According to hybrid DFT (HSE06), a Hg_Zn center in stannite-type CZTS (1 in 4) has a calculated largest energy gap near the Fermi level of 1.107 eV and a calculated HOMO-LUMO gap of 1.107 eV. At the DFT (r2SCAN) level, Pt2AgZn2 (P4/mbm, #127) shows a length of lattice vector a of 7.394 angstrom, a c of 2.836 angstrom, a mass per unit volume of 13.47 g/cm3, an avg. NN distance r_NN of 2.603 angstrom and a shortest interatomic contact of 2.545 angstrom. At the DFT-PBEsol level, the (010) surface of Lu2S2Te (Immm) (5.2 Å film) shows an EA of 3.35 eV. According to PET-OMat-S (machine-learned potential), the (11-20) surface plane of Ti3TaGa2C2 (P3m1, #156) (4.6 Å film) has a surface formation energy of 2.36 J m⁻². According to DFT (r2SCAN), Nb substituting for Si in zinc-blende SiGe (F-43m) (1 in 27) has a length of lattice vector a of 5.563 angstrom, an average bond length at the dopant site (4 nearest neighbors) of 2.526 angstrom and a change in cell volume per atom of 0.952 %. According to WC, a 2D slab of boron monoselenide has a VBM depth below vacuum of 5.63 eV. At the hybrid DFT (HSE06) level, a V_Ga^0 center (site 2 of 4) in Ga4N3As (Pmn2_1, #31) (32-atom cell) shows a mean density of states in a window of roughly ±0.4 eV centred on E_F of 0.201 states/eV per atom. According to DFT-PBEsol, a (110) film of Y3Pt2Ni (about 12 Å thick ({110} on the underlying cubic axes), with Au for the outermost Pt) (remark: doubtful) has a mean density of states in a window of roughly ±0.2 eV centred on E_F of 0.590 states/eV per atom. At the DFT-PBEsol level, the (010) surface of PbCd2ZnSe4 (Cm) (4.2 Å film) shows a VBM depth below vacuum of 5.53 eV. At the r2SCAN+SOC level, the (010) surface plane of Y5HfP6 (C2/m, #12) (11.7 Å film) shows a mean density of states in a window of roughly ±0.2 eV centred on E_F of 0.208 states/eV per atom. At the DFT (r2SCAN) level, Rb2PdH6 (Fm-3m, #225) shows a length of lattice vector a of 8.526 angstrom. According to r2SCAN+rVV10, the (010) surface plane of ZrNiGe (Pnma, #62) (7.7 Å film) has a mean density of states in a window of roughly ±0.2 eV centred on E_F of 0.774 states/eV per atom. At the PET-OMat-S (machine-learned potential) level, Ge substituting for Si in tetragonal SiS2 (I-42d) (1 in 16) shows a substitutional energy of 0.93 eV. According to DFT (LDA), MgTi3O6 (R-3, #148) (remark: doubtful: the gap is so narrow that the bands may be inverted) has a hole effective mass (harmonic mean over directions) of 2.239 m_e. According to DFT (r2SCAN), La2Ru2Ga (C2/c, #15) has a Θ_D (elastic) of 213.5 K. At the vdW-DF2 level, the (110) surface of Ir2CoPt (P4mm) (5.7 Å film) shows a mean density of states in a window of roughly ±0.2 eV centred on E_F of 1.446 states/eV per atom, a spin polarization P close to the Fermi level of -17.27 % and a largest atomic spin magnetic moment of 1.257 μB. At the r2SCAN+SOC level, a V_Sc^0 center (8-fold site) in Sc3Pt2Au (P4/mmm, #123) (24-atom cell, from the pure elements) (remark: doubtful) shows an E_form of 2.96 eV. At the optB88-vdW level, a Se_i^0 center in Sc6PtSe2 (P-62m, #189) (27-atom cell) shows a mean density of states in a window of roughly ±0.4 eV centred on E_F of 0.887 states/eV per atom. At the hybrid DFT (HSE06) level, a Ta_Nb^0 center (next to 10 Co, 2 Cu, 3 Nb and 1 Ta) in TaNb3Co6Cu2 (Cm, #8) (36-atom cell) shows a mean density of states in a window of roughly ±0.4 eV centred on E_F of 0.667 states/eV per atom. At the r2SCAN+rVV10 level, a Te_S center (site 1 of 2) in tin monosulfide (P4/m, #83) (1 in 16) (remark: doubtful: it includes the strain energy of another functional's geometry) shows a substitutional energy of 0.66 eV. At the DFT-PBEsol level, HfTi2Al2 (P4/mbm, #127) shows a minimum optical phonon frequency ω_min at the Γ point (imaginary modes negative) of 71.93 1/cm. According to DFT (r2SCAN), Ta4TiNb4 (Fmmm, #69) has a ΔH_f of 0.02 eV atom⁻¹. According to hybrid DFT (HSE06), MnFe2PdNi2 (P4/mmm) (remark: doubtful: it includes the strain energy of another functional's geometry) has a ΔH_f of -0.26 eV atom⁻¹. At the DFT (r2SCAN) level, Y2Ge2O7 (P43212) shows a C44 of 42.51 GPa, a ν_VRH of 0.318, a speed of sound (longitudinal, polycrystalline) of 6.754 km s⁻¹, a v_t (polycrystal) of 3.488 km s⁻¹ and a Θ_D (elastic) of 493.2 K. According to HSE06+D3(BJ), Hf2Sn2S7Se (Pm, #6) has a calculated largest energy gap near the Fermi level of 0.840 eV and a calculated HOMO-LUMO gap of 0.840 eV. According to PBEsol+DMFT, FePd3Cu (Cmcm, #63) has a maximum dynamically screened moment of a d shell in the paramagnetic state of 2.943 μB and a largest instantaneous d-shell magnetic moment of 3.056 μB. At the DFT-PBEsol level, the (101) surface plane of Rh3BSn (P4/mbm, #127) (10.2 Å film) shows a mean density of states in a window of roughly ±0.2 eV centred on E_F of 0.522 states/eV per atom. According to DFT (r2SCAN), Sc substituting for W in a sheet of WSe2 (14.3% Sc) has a vertical height h between the lowest and highest atoms of 3.410 angstrom, an average bond length at the dopant site (6 nearest neighbors) of 2.660 angstrom and a change in the in-plane area per atom of 4.339 %. At the PET-OMat-S (machine-learned potential) level, a Cr_Nb^0 center in Nb2Cr3Si (P6_3/mmc, #194) (36-atom cell, from the pure elements) shows an E_form of 1.16 eV. According to r2SCAN+rVV10, the (100) surface plane of Rb2NiCl5 (I4mm, #107) (17.6 Å film) has a largest atomic spin magnetic moment of 0.867 μB. According to r2SCAN+rVV10, CoS2O6F2 (P-3) has a largest atomic spin magnetic moment of 2.687 μB. According to hybrid DFT (HSE06), a V_Ni^0 center in LaNi2GeN (C2/c, #15) (30-atom cell) has a mean density of states in a window of roughly ±0.4 eV centred on E_F of 0.384 states/eV per atom.